Computed values

r2SCAN-D4//ωB97X-D3(BJ) run on the gas-phase ion-pair formation e⁻ + MgH(NHMe) → Mg(NHMe)⁺ + H⁻ + e⁻ (remark: not checked against measurements) finished: thermochemical threshold energy at 0 K = 9.26 eV